| Compound | Space group | System | Method | Remark | Distance between Ag and its nearest C neighbour [Å] | Ag–C distance (2nd to 3rd nearest C atoms) [Å] | 4th shortest Ag–C interatomic distance [Å] |
|---|---|---|---|---|---|---|---|
| 4H-carborundum | No. 186 | Ag(Si) defect, polytype 4H, Si h-site, defect charge -1, spin 2S = 2 | r2SCAN | rough, as its electronic state depends on the k-points | 2.13 | 2.14 | 2.15 |